Crystal  Space group  Method  Debye temperature from elastic wave velocities [K]
TaFe2B  No. 63  MACE-MPA-0 (machine-learned potential)  513.3
RhCo3  No. 44  PBEsol  503.4